Computed values

ordered Sc0.5Al0.5N (R-3m), uniaxial strain ∥ [11-20]: +1%
functional: DFT-PBEsol
theoretical Eg^dir: 2.499 eV

ZnCdMg2S4 (Pm)
functional: HSE06@PBE
theoretical Eg^dir: 3.159 eV

hexagonal WSi2 (P6222), +2% biaxial strain in the (11-20) plane, other dimensions held
functional: DFT-PBEsol
remark: doubtful: the gap is so narrow that the bands may be crossed or inverted
theoretical Eg^dir: 0.614 eV

CdZnO2 (P3m1), +1.5% biaxial strain in the (0001) plane, other dimensions held
functional: DFT-PBE
remark: doubtful: the gap is so narrow that the bands may be crossed or inverted
theoretical Eg^dir: 0.038 eV

Ge5Si (P3m1), P = 0.5 GPa
functional: GFN1-xTB (tight binding)
theoretical Eg^dir: 0.313 eV

HgLi2GeO4 (C222_1), uniaxial strain ∥ [010]: +1.5%
functional: DFT-PBEsol
theoretical Eg^dir: 1.494 eV

InYN2 (P-3m1), P = 4 GPa
functional: HSE06@PBE
theoretical Eg^dir: 2.111 eV

ordered Ge0.5Sn0.5O (P4mm)
functional: DFT-PBEsol
theoretical Eg^dir: 1.717 eV

Sn2GeSiO8 (I-4)
functional: PBE0@PBE
theoretical Eg^dir: 4.096 eV

zinc-blende GaAs (F-43m)
functional: HSEsol
theoretical Eg^dir: 1.355 eV
experiment: band gap 1.42 eV (300 K)

ordered Sc0.5In0.5N (Pm), uniaxial strain ∥ [100]: -1.5%
functional: DFT-PBE
theoretical Eg^dir: 1.546 eV

AlGa3SbP3 (R3m)
functional: HSEsol
theoretical Eg^dir: 1.094 eV